Calculated properties

| formula | method | remark | unrelaxed W$_{sep}$ [J/m2] | sheet-to-surface distance [angstrom] | contact work function [eV] | ΔE$_{vac}$ on adding the sheet [eV] |
|---|---|---|---|---|---|---|
| monolayer ZrSe3 on Au(100) | r2SCAN+rVV10 | the sheet didn't stay whole | 1.056 | 2.569 | 5.165 | -0.069 |
| 1L WSi$_{2}$N$_{4}$ on a RuAl(110) electrode | r2SCAN+rVV10 | - | 0.415 | 3.331 | 4.878 | -0.776 |